4H-SiC, boron–oxygen complex (B_Si–O_i), 4H polytype, charge -1, Cs symmetry, atom: the defect's O, with 1 C and 1 B as neighbours by r²SCAN → Einstein frequency along the stiffest axis (all other atoms fixed) 988 cm^-1, middle principal Einstein frequency of the atom with the rest of the lattice held fixed 553 cm^-1, ν̃_E (softest axis, all other atoms fixed) 206 cm^-1